Calculated properties

HSE06 hybrid DFT gives a neutral K vacancy in RbKAgP in P21/m (32-atom cell) a total magnetic moment per cell of 1 Bohr magnetons and a largest atomic spin magnetic moment of 0.095 Bohr magnetons.